At the r2SCAN+rVV10 level, the TiN(001)/Cu(111) interface shows a work of separation of 1.94 J/m², a work of adhesion (at most twice the metal's surface energy) of 1.94 J/m², a contact angle of 87.3 degrees and a spacing of 2.32 Å.
According to r2SCAN+rVV10, a CdCl2/PdSe2 heterobilayer has a binding energy of 10.3 meV/Å², a spacing of 3.32 Å and an interface dipole of -0.0764 eV.
At the r2SCAN+rVV10 level, P4/nmm BiOI(001) on F-43m ZnS(110) shows a work of separation of 0.191 J/m², a shortest distance across of 3.70 Å and an interface dipole of -0.0621 eV.
At the r2SCAN+rVV10 level, a film of Pd4S(001) (P-421c) on BN(100) (F-43m) shows a shortest distance across of 2.04 Å and an interface dipole of 0.727 eV.